Compound & Space group & System & Functional & Remark & Result \\
\hline
a Si vacancy with N in place of C beside it near the interface of SiO2 on the polar faces of 4H-SiC & - & 3.2 Å into the 4H-SiC from interface 1, the Si face, (0001), of 4H-SiC against SiO2 & r2SCAN & one site in one model; one charge is only metastable; the defect moves or rebonds away from this site; its rebonding leaves an atom further out short of a bond; a broken-symmetry spin state; the same calculation in HSE06 missed its lab check & +3/0 trap level above the valence band edge of 4H-SiC -0.07 eV \\
HfZrO$_{4}$ & #7 & yttrium-vacancy pair (Y$_{\mathrm{Zr}}$–V$_{\mathrm{O}}$), O site, CN = 1 Hf + 2 Zr, ⟨d⟩ = 2.11 Å, M = 1 μB (q = +2) and 0 μB (q = +1) & r2SCAN & one charge would lose its carrier to a band & total mass-weighted distortion ΔQ (+2/+1) 2.67 amu^½ Å; largest atom displacement on changing charge state, +2/+1 0.18 Å \\
Si(111) capped by a monolayer of Cl, one on each topmost Si & - & etch step (*Si)2SiCl2 + Cl(g) → (*Si)SiCl3 + *Si• (Cl• breaking the Si-Si back bond; once the site has reacted with 1 Cl2), surface area of 1.15 nm² per cell & rev-vdW-DF2//r²SCAN+rVV10 & not checked against measurements; an adsorbed atom starts beneath the surface; includes the strain of a crowded layer; without the halogen atom's spin-orbit coupling & adsorption energy E$_{ads}$ prior to reaction, with negative values for exothermic adsorption -0.52 eV \\
Si$_{0.75}$Ge$_{0.25}$(001) channel strained to Si with HfO$_{2}$/SiO$_{2}$ as gate dielectric & - & O atom (bonded to 2 Si at 1.68 Å with an angle of 158°; 1.2 Å from the defect's centre; 0.5 Å into the Si0.75Ge0.25 from the Si0.75Ge0.25/SiO2 interface at the channel's upper face) at a Si vacancy (charge 0; 1.7 Å into the Si0.75Ge0.25 from the Si0.75Ge0.25/SiO2 interface at the channel's upper face) in a stack & r²SCAN ΔSCF on HSE06 geometries & atoms' shifts narrowly missed their lab check; one small model of the interface; the alloy is an ordered stand-in; atoms move off their sites; a final state kept from drawing electrons into an empty level & E$_{B}$(O 1s, with defect) − E$_{B}$(O 1s, same atom without defect) -0.02 eV \\